First-principles data

r2SCAN+rVV10 gives Gd2WO6 [Ccce, #68] a mass per unit volume of 8.31 g/cc, an E_hull (compound itself excluded from the hull) of 36 meV atom⁻¹ and a cohesive energy per atom of 7.05 eV atom⁻¹.

PBE predicts that Cs2TeO3 [P-3, #147] has a total magnetic moment per atom of 0.0 μ_B/atom.

r2SCAN gives EuMn2B6 [Immm, #71] a total magnetic moment per atom of 0.0 μ_B/atom.

PBE gives MoFeSi [Cmcm, #63] a highest magnetic moment on any atom of 1.20 μB, a μ0M of 0.38 T, an absolute spin polarisation at the Fermi level of 30 % and a magnetic energy difference ΔE = E_other − EFM (lowest-energy other order) of 3 meV per magnetic atom.

the Bethe-Salpeter equation (on r2SCAN's bands) predicts that LaBiAl2O6 [Pmc21, #26] (gap: HSE06) has a BSE binding energy of the lowest singlet exciton of 0.289 eV, an energy of the first bright exciton relative to the lowest singlet exciton of 0.000 meV, a total oscillator strength of the lowest bright exciton of 0.15 per nm³ and a first bright exciton's oscillator strength in its most strongly absorbed polarisation of 0.4 per nm³.

r2SCAN+rVV10 predicts that LiHoP2S6 [P-31c, #163] has a ΔEf of -1.1 eV atom⁻¹.

r2SCAN predicts that GdSeF [P4/nmm, #129] has a mean atomic volume of 18 Å³ per atom.

PBE gives double perovskite Ba2CuWO6 a ΔEf of -2.2 eV atom⁻¹.

r2SCAN predicts that YAuAl [P-6m2] has a total magnetic moment per atom of 0.0 μ_B/atom.

r2SCAN predicts that GdHgSb2 [C2221, #20] has a total magnetic moment per atom of 0.0 μ_B/atom.

r2SCAN+D3 predicts that sulvanite-type Cu3TaTe4 has a mass per unit volume of 7.15 g/cc and an E_hull (compound itself excluded from the hull) of -71 meV atom⁻¹.

r2SCAN gives AgTaS3 [Pmn21] a total magnetic moment per atom of 0.0 μ_B/atom.

r2SCAN predicts that Fe2NiSi6 [Cmmm] has a mean atomic volume of 13 Å³ per atom.

PBEsol gives Li2YScO4 [P2/c, #13] a mean atomic volume of 11 Å³ per atom.

r2SCAN gives CoBe3 [Pmmn, #59] a total magnetic moment per atom of 0.2 μ_B/atom.

PBEsol+DMFT at 600 K with a fixed double counting gives YCo4P2 [P42/mnm] (double counting: fixed, kelvin: 600) a magnetic-ion contribution to the states at the poorer edge of the DMFT gap (0 if there is no gap or a wide band sets it) of 0.0 %.

r2SCAN+rVV10 predicts that InCrSe3 [R3m] has a mass per unit volume of 5.48 g/cc, an E_hull (compound itself excluded from the hull) of 45 meV atom⁻¹ and a cohesive energy per atom of 3.61 eV atom⁻¹.

HSE06 gives Hg2InTaO6 [P21/c] a total magnetic moment per atom of 0.0 μ_B/atom.

PBE gives LaGa2H [P3m1, #156] a mass per unit volume of 6.42 g/cc, an E_hull (compound itself excluded from the hull) of -7 meV atom⁻¹, a cohesive energy per atom of 3.54 eV atom⁻¹ and a total DOS at the Fermi energy of 0.05 per eV per atom.

r2SCAN gives LiMoF4 [Cmmm, #65] a mass per unit volume of 4.27 g/cc, an E_hull (compound itself excluded from the hull) of -1 meV atom⁻¹ and a cohesive energy per atom of 4.58 eV atom⁻¹.

r2SCANh gives BaAl4S7 [Fmm2, #42] a calculated direct gap Eg^dir of 3.89 eV, a mass per unit volume of 2.85 g/cc and an E_hull (compound itself excluded from the hull) of 9 meV atom⁻¹.

HSE06+D3 predicts that Sr3PbI4F4 [P4mm, #99] has a total magnetic moment per atom of 0.0 μ_B/atom.

r2SCAN+U gives RaBaFe4O8 [P-31m, #162] a mean atomic volume of 16 Å³ per atom.

r2SCAN+rVV10 gives Pb2Hg3CrO8 [P21/c, #14] a bulk modulus B of 51 GPa.